First-principles data

gallium mononitride (GaN), (10-10) surface, 5.6 Å slab / r²SCAN (remark: doubtful: it includes the strain energy of another functional's geometry) / γ_surf: 1.6 J/m^2
(11-20)-oriented wurtzite boron monophosphide surface, 4.8 Å slab / PBE / average nearest-neighbor distance: 1.902 Å / slab thickness between the outermost nuclei: 3.427 Å / separation of the closest pair of atoms: 1.879 Å
tetragonal WSi2 (space group I4/mmm), (001) surface, 7.8 Å film / WC (remark: doubtful: it includes the strain energy of another functional's geometry) / γ_surf: 2.6 J/m^2
In2AlN3, (100) slab, thickness t ≈ 10 Å (ordered-cell indices), Sc substitution at the outermost In sites / PBEsol / computed direct gap Eg,dir: 1.431 eV